First-principles data

Crystal & Space group & System & Theory & Remark & Largest local spin magnetic moment μ$_{spin}$ [μ_B] \\
\hline
KCr$_5$Se$_8$ & C2/m & $\mathrm{Vac_{Cr}}$ (q = 0) (site 3 of 3), 28-atom host supercell & DFT-HSE06 & doubtful: a reported test of magnetic order or of stability may not show what is said of it & 3.157 \\
SnTeS$_4$ & - & $\mathrm{Bi_{Sn}}$ in a sheet, 1/12 substitution & rMS-RPBEl & - & 0.038 \\
MnPdO$_4$ & P-1 & $\mathrm{W_{Mn}}$, 1/6 substitution & SOGGA & - & 2.489 \\
Cs2LiPO4 & Cmc21 & neutral H interstitial, 32-atom cell & MS-B86bl & doubtful: the cell's symmetry or starting geometry may have kept it from a lower structure & 0.049 \\
MgSnF6 & R-3 & Sb substituting for Sn, 1 in 4 & optB86b-vdW & doubtful: differences from other cells or methods may come from unequal k-meshes, smearings or other settings & 0.333 \\
Sc2Mn2O7 & Fd-3m & - & GAM & - & 3.045 \\
VSnSe$_4$ & P2/m & - & HSEsol & - & 1.378 \\
PrZnSbO & P4/nmm & - & DFT-r2SCAN & doubtful: the cell isn't fully relaxed & 1.911 \\
trilithium tantalate (Li$_3$TaO$_4$) & P2/c & $\mathrm{Zn_{Li}}$ (site 3 of 3), 1/12 substitution & DFT-PBEsol & - & 0.191 \\
LaCrCl$_6$ & Fm-3m & - & PBEsol+U & - & 2.974 \\
M'-yttrium orthotantalate & P2/c & $\mathrm{Ru_{Ta}}$, 1/4 substitution & DD-RSH-CAM & doubtful: differences from other cells or methods may come from unequal k-meshes, smearings or other settings & 1.849 \\
AgTl$_2$CrCl$_6$ & C2/m & - & mBEEF & - & 2.993 \\
MnVSe3 & Pm & neutral Se vacancy (next to 3 Mn and 1 V), 30-atom cell & DFT-r2SCAN & - & 4.216 \\
NaVF$_4$ & P2$_1$/c & - & DFT-HSE06 & - & 1.622 \\
RbCrCl$_3$ & C2/c & (110)-oriented surface, thickness t = 12.0 Å & DFT-HSE06 & not the ground state & 3.608 \\
CuCo2As2O8 & P-1 & (001) surface, 12.4 Å film & HISS & - & 2.701 \\